* Si-N bond breaking by H2O (H$_3$PO$_4$-assisted, aqueous, Si3N4 cluster model Si(NH$_2$)F$_2$-N(SiH$_3$)$_2$), 3 further explicit waters, etchant at 1 mol/L, associative path: B3LYP-D4/C-PCM (remark: this method missed its lab check; probably overstates the barrier, as another protonated group would leave first; another of the molecules may react from a side branch more easily; ωB97M-V's Si-N barriers are far below those from measured etch rates) Gibbs free energy at 25 °C of the upper point relative to the lower point (points taken from the ωB97M-V barrier) 41.5 kJ mol⁻¹